Simulation summary

[TASK] an O vacancy near the interface of amorphous Al2O3 on amorphous SiO2, 0.5 Å into the amorphous SiO2 from interface 1 (remark: one site in one model; includes a wider rearrangement of the stack; the same calculation in HSE06 missed its lab check): thermodynamic transition level ε(+2/0) relative to the valence band maximum of amorphous Al₂O₃ = 1.77 eV